Simulation summary

* OTi6 in #162, uniaxially strained by +3.6% along [0001]: r²SCAN-L DOS near E_F (about ±0.2 eV) 0.829 states/eV per atom, energy difference ΔE with respect to the unstrained lattice 13.87 meV atom⁻¹, axial stress under uniaxial loading (tensile positive) 7.989 GPa
* GaAlBiSb in Cc, +1.5% shear strain between [001] and [010]: HSE06 hybrid DFT theoretical smallest direct gap 0.385 eV